| compound | symmetry | system | theory | remark | result | measured |
|---|---|---|---|---|---|---|
| gamma′-GaSe | - | -4.5% (0001) biaxial strain | TASK | - | theoretical band-gap energy 2.6 eV | unstrained GaSe (phase not stated): band gap = 2.0 eV (approximate value) |
| NaHf2N3 (sodium hafnium nitride) | P-3m1 | +1% (0001) biaxial strain | BLYP | - | cell volume per atom 13 Å3/atom | - |
| ordered W0.5Mo0.5Si | P4mm | - | r2SCAN | - | (ρλ)_ab 19.35 10⁻¹⁶ Ω m²; c-axis resistivity–mean free path product 26.19 10⁻¹⁶ Ω m² | - |
| B2C2Y | I4/mcm | in the CaB2C2 lattice | HLE17 | - | near-Fermi-level density of states (DOS, window half-width ≈ 0.2 eV) 0.185 states/eV per atom | - |
| AgAlSe4Si | I-4 | +2% axial strain along [001] at fixed cross-section | PET-OMAD-S (machine-learned potential) | - | energy relative to the unstrained structure 1.735 meV atom⁻¹; longitudinal stress in uniaxial tension (+) or compression (−) 1.142 GPa | - |
| MnTe (manganese telluride) | F-43m | - | r2SCAN | - | maximum zone-centre phonon frequency ω_max of the modelled cell 187.9 cm-1; highest spin magnetic moment among all atomic sites 4.642 μB | MnTe (NiAs type, P63/mmc): ordered moment = 5 μB (for Mn) |
| In2OSi | R-3m | - | HSE06 | - | E_f -0.3 eV per atom | - |
| GePtSi | Imm2 | - | r2SCAN | - | density 10.09 g/cm³; mean NN distance 2.609 Å; cell length a 2.752 Å; lattice parameter b 3.191 Å; c lattice constant 11.09 Å; Pt-site bond length averaged over the 14 nearest neighbours 2.951 Å | - |
| K2NiF4-type Ca2O4Si | - | applied [001]–[100] shear of +3% | r2SCAN | - | lowest zone-center optical phonon frequency (negative if imaginary) 201.4 cm-1 | - |
| MgGeAs2O8 | C2/m | on the lattice of MgGeP2O8 | r2SCAN | - | theoretical band-gap energy 3.2 eV | - |
| intermetallic CaPt5Bi6 | R32 | - | BEEF-vdW | doubtful: the cell and its end members may not have kept one structure | alloy formation enthalpy from the P63/mmc parent compounds CaBi and PtBi 16.97 meV atom⁻¹ | - |
| NaO3 (sodium oxide) | P2_1 | at 5 GPa | PBEsol | doubtful: the cell's symmetry or starting geometry may have kept it from a lower structure | near-Fermi-level density of states (DOS, window half-width ≈ 0.2 eV) 0.951 states/eV per atom | - |
| ordered Sn0.125Ge0.125Si0.75 | Pmm2 | at 1 GPa | PET-OMAD-S (machine-learned potential) | - | lowest zone-center optical phonon frequency (negative if imaginary) 60.83 cm-1 | - |
| intermetallic SrAuZn3 | Fmm2 | - | vdW-DF | - | cell volume per atom 22 Å3/atom | - |
| C5CrSi3Ti | P3m1 | - | WC | - | highest spin magnetic moment among all atomic sites 2.200 μB | - |
| CNNb2 | P3m1 | - | TPSS | - | near-Fermi-level density of states (DOS, window half-width ≈ 0.2 eV) 0.681 states/eV per atom | - |
| SrCaS6 | P-4 | - | LDA | - | E_f -1.2 eV per atom | - |
| CNNb2Ta2 | P3m1 | - | optB86b-vdW | - | near-Fermi-level density of states (DOS, window half-width ≈ 0.2 eV) 0.390 states/eV per atom | - |
| CaO8Sb2Sn | Cmmm | - | HSE06 | - | Sb-site bond length averaged over the 4 nearest neighbours 1.975 Å | - |
| ZnP2 (zinc phosphide) | I4_122 | - | SOGGA | - | E_f -0.2 eV per atom | ZnP2 (phase not stated): formation enthalpy = -101.7 kJ/mol, or -0.3513 eV/atom (298 K) |
| YTi2Ir2 | Fmmm | - | r2SCAN | - | near-Fermi-level density of states (DOS, window half-width ≈ 0.4 eV) 0.854 states/eV per atom | - |
| ScZnIn | F-43m | - | HSE06 | - | near-Fermi-level density of states (DOS, window half-width ≈ 0.2 eV) 0.170 states/eV per atom; average v_F 4.507 10⁵ m/s; arithmetic mean of the Voigt and Reuss shear moduli 47.19 GPa; modulus of elasticity (Hill average) 115.8 GPa; elastic tensor component C11 125.5 GPa; elastic tensor component C12 43.05 GPa | - |
| As3Cd3S2Sc3Se | Cm | - | WC | doubtful: it includes the strain energy of another functional's geometry | E_f -0.8 eV per atom | - |
| LaO3Sb | R3m | - | HSE06 | - | cell volume per atom 21 Å3/atom | - |
| NbWAu2 | Pmmm | on the lattice of NbWIr2 | AM05 | - | near-Fermi-level density of states (DOS, window half-width ≈ 0.2 eV) 0.941 states/eV per atom; average v_F 3.828 10⁵ m/s | - |
| ordered CdS0.4Se0.6 | R-3m | - | HSE06 | - | cell volume per atom 22 Å3/atom | - |
| ordered Hg0.25Zn0.75Te0.25Se0.75 | Pm | - | Stillinger-Weber (force field) | without LO-TO splitting | highest phonon wavenumber at q = 0 (without LO–TO splitting) 320 cm-1 | - |
| intermetallic TaRh2Zn | P4/mmm | - | PBEsol | - | direction-averaged ρλ 7.216 10⁻¹⁶ Ω m²; (ρλ)_ab 7.074 10⁻¹⁶ Ω m²; c-axis resistivity–mean free path product 7.518 10⁻¹⁶ Ω m²; Hill-averaged Poisson ratio 0.366; polycrystalline P-wave velocity 4.799 km s⁻¹; polycrystalline transverse sound velocity 2.205 km s⁻¹ | - |
| ordered Cs0.5Rb0.5AlS2 | C2 | -1% strain applied along the [010] axis | PBEsol | - | cell volume per atom 29 Å3/atom | - |
| Al4AsN2P | P3m1 | in the Ga4N2PAs lattice | HSE06 | - | near-Fermi-level density of states (DOS, window half-width ≈ 0.2 eV) 0.032 states/eV per atom | - |
| Zr6Ga2FeN3 | C2/m | - | HSE06 | - | net magnetic moment μ 0.2 μ_B/atom | - |
| IrPS | Pmn2_1 | - | PBEsol | - | static relative permittivity 17 | - |